| formula | space group | method | result |
|---|---|---|---|
| monoclinic LaAuSi3 | #10 | r²SCAN | CIE 1976 lightness 78; CIELAB a* 0.00; CIE 1976 b* coordinate 0.00; C* 0.00 |
| orthorhombic CaIn2Ga4 | #63 | r²SCAN | smallest gallium–gallium separation d_min 2.44 Å; In–Ga nearest-neighbor distance 2.64 Å; Ca–Ga nearest-neighbor distance 3.29 Å |
| monoclinic C14H15NOS | #7 | r²SCAN+rVV10 | pressure derivative of the band gap -83.6 meV/GPa; theoretical change in band gap per unit volumetric strain 0.92 eV; theoretical rate of change of the minimum vertical gap with the natural logarithm of volume 1.23 eV; bulk modulus under hydrostatic loading 11.1 GPa |
| hexagonal SnTa3Te6 | #193 | r²SCAN+rVV10 | volume 28.7 Å3/atom |